Simulation summary

Within PBEsol on HSE06 geometries, Hf on Y's site next to interstitial H in cubic Y2O3 [Ia-3] (charge +1, spin 1/2, on the Y site with 6 O at a mean 2.28 Å, about C1 symmetry, nucleus: O with 4 Y at 2.24 to 2.33 Å and 1 H at 2.52 Å, 2.52 Å from the atom with the most spin) (remark: this charge is never the stable one) is found to have a ¹⁷O isotropic hyperfine coupling constant of -9.77 MHz, an axial component of the ¹⁷O hyperfine tensor, (A∥ − A_iso)/2 of -9.27 MHz, an e²qQ/h for ¹⁷O of -1.11 MHz and a net unpaired spin inside the atomic Voronoi polyhedron of 0.058 electrons.
O on As's site next to interstitial H in zinc-blende GaAs [F-43m] (charge 0, C3v symmetry, local vibrational mode: the 3rd highest of 4, shared by the defect's O and H, 2-fold degenerate) was studied in r²SCAN (remark: the cell may be too small), where its mode kinetic energy fraction on the defect O equals 0.70, its mode kinetic energy fraction on the defect H equals 0.20, its fraction of the mode's kinetic energy on a Ga atom 2.00 Å from the defect's O atom (largest fraction among 3 such atoms) equals 0.02, its fraction of the mode's kinetic energy on a Ga atom 2.00 Å from the defect's O atom (2nd largest fraction among 3 such atoms) equals 0.02 and its fraction of the mode's kinetic energy on a Ga atom 2.00 Å from the defect's O atom (3rd largest fraction among 3 such atoms) equals 0.02.
Within HSE06 ΔSCF on r²SCAN+rVV10 geometries, a Cl atom (in Cl2Si; bonded to Si; one of 2 alike) of the adsorbed product of the step SiCl3* → SiCl2* + Cl* (earlier: Si2Cl6 dissociates at its bond to SiCl3; SiCl3 = trichlorosilyl) on clean wurtzite ZnO(10-10) (at a coverage of 0.75/nm²) (remark: not checked against measurements; the product may have lower forms) is found to have a Cl 2p3/2 binding energy shift relative to Cl bonded to Si in gas-phase Si2Cl6 of -0.89 eV.
A substitutional molybdenum atom in Si (-1 charge state with 1 unpaired e⁻) was studied in HSE06 (remark: from a small supercell, whose images affect the defect strongly), where its Mo–Si interatomic distance (4 closest Si neighbours) equals 2.40 angstrom.
Within r²SCAN molecular dynamics, the recoil ejection of HfCl2 from the surface of reconstructed bare monoclinic HfO2(001) with O then replaced by 2 Cl at 5.7 per nm² (E_recoil = 3.963 eV applied to HfCl2 as a whole along the outward surface normal, 1 Hf-O and 2 Hf-Cl surface bonds, Hf 1.98 Å below the topmost atom, 1.06 nm² cell, 0 K, single trajectory, desorbing fragment = kicked atoms and any ligands dragged along, minus those lost) (remark: may be off, as the trajectory didn't conserve energy well) is found to have a maximum force holding the departing fragment back of 4.20 eV/Å and a rise of the departing fragment at the greatest force of 0.72 angstrom.
Within r²SCAN+rVV10, the reaction Sb2(g) → Sb2* (adsorption of a growth species) on bare (110) face of AlAs (periodic cell with a 1.36 nm² cross section) is found to have a shortest bond from the adsorbed Sb to the surface's As of 2.77 Å and a shortest bond from the adsorbed Sb to the surface's Al of 2.66 Å.
An O atom (bonded to 1 In and 3 Zn; 3.76 Å from the defect) at interstitial H (charge -1; as a hydroxyl; nearest metals Zn at 2.4 Å, Zn at 2.4 Å, Zn at 2.5 Å, Zn at 2.6 Å and Zn at 2.6 Å) in amorphous In-Zn oxide (In:Zn = 1:5) was studied in r²SCAN (remark: not checked against measurements; a learned potential made the glass; it may ionize in a larger cell; metals trap two of the electrons, and in HSE06 such forms are almost never as stable as charge +1; includes a lasting rearrangement of the glass; without the cell's charged background, about 0.2 eV higher per unit of positive charge; with the core hole its sign may differ), where its O 1s binding energy shift without final-state effects, relative to the O average in the defect-free film equals 0.62 eV and its change in the atom's initial-state O 1s binding energy on introducing the defect equals 0.07 eV.
An O atom (bonded to 1 In and 2 Ga at 1.82 to 2.10 Å) (the 3rd highest in coupling of 3 such) in amorphous mixed oxide of indium, gallium and zinc in the atomic proportions 1:2:1 (quenched, defect-free, sample ID 5) was studied in r²SCAN with semicore states (remark: such values missed their lab check; a learned potential made the glass), where its ¹⁷O quadrupolar coupling constant C_Q equals 3.91 MHz.